DFT results

beta-La$_2$WO$_6$, (0 0 1) face, top layer O, then O and 2 O by r2SCAN -> surface energy σ 0.73 J/m^2
MnFe$_3$ (P6$_3$/mmc, #194), (0001) face, top layer MnFe$_3$, then MnFe$_3$ by r2SCAN -> surface energy σ 2.04 J/m^2